{"compound": "reduced-density amorphous InGaZnO4 (ρ = 5.24 g cm⁻³)", "system": "Ga atom (bonded to 4 O; 3.22 Å from the defect) at interstitial H (charge +1; as a hydroxyl; nearest metals Zn at 2.6 Å, Zn at 2.6 Å, In at 2.8 Å, In at 2.9 Å and Ga at 3.2 Å)", "method": "HSE06 on r2SCAN geometries", "remark": "such values missed their lab check; a learned potential made the glass", "⁷¹Ga QCC (C_Q) [MHz]": 21.5}